- Sr2CoPtO6(1 0 0) surface in I4/m, 10.5 Å film: r2SCAN density of electronic states g(E) within roughly 0.2 eV on either side of the Fermi level 0.308 states/eV per atom, electron spin polarization in an energy window around EF -44.99 %, maximum site-projected spin moment 2.825 Bohr magnetons
- SrAgTeF(1 0 0) surface in P4/nmm, 10.7 Å film: OFR2 calculated minimum direct band gap 0.879 eV